Computed values

## polar orthorhombic ZrO2 (space group Pca2₁), (101) film at -1% biaxial strain, uniform polarization reversal with the polar and spacer layers swapping roles
r²SCAN+rVV10 results
remark: not checked against measurements
ferroelectric polarization Ps along c, half of the total reversal 2P_s: 56.2 μC/cm²
out-of-plane component of the spontaneous polarization (Ps): 40.9 μC/cm²

## wurtzite-structure Al0.75Sc0.25N with 6.25% anion-site occupancy by oxygen and 2.08% charge-compensating metal-site vacancies, (0001) film at -2% biaxial strain, one quasi-random Al35Sc12N45O3 cell, uniform polarization reversal through the layered hexagonal structure
PBEsol results
ferroelectric polarization Ps along c, half of the total reversal 2P_s: 122.8 μC/cm²

## wurtzite AlN with Mg on 6.25% of the cation sites and compensating vacancies on 2.08% of the N sites, stress-free, one quasi-random Al45Mg3N47 cell, uniform polarization reversal through the layered hexagonal structure
PBEsol results
ferroelectric polarization Ps along c, half of the total reversal 2P_s: 126.3 μC/cm²

## Y-substituted wurtzite AlN (16.7% of all cation sites) with substitution limited to every second c-plane cation layer, stress-free, Al40Y8N48 cell, uniform polarization reversal through the layered hexagonal structure
r2SCAN results
ferroelectric polarization Ps along c, half of the total reversal 2P_s: 121.4 μC/cm²